tetragonal Mn2Rh4PtAlB2 in P4/mbm, tetragonal, no spin
functional: r²SCAN
density ρ: 10.64 g/cm3
cohesive energy per atom: 5.08 eV atom⁻¹
DOS at the Fermi level: 0.618 per eV per atom

tetragonal Ba2CuUO6 in I4/m, tetragonal
functional: r²SCAN
density ρ: 7.51 g/cm3
decomposition energy (negative if stable): 18 meV per atom
cohesive energy per atom: 5.88 eV atom⁻¹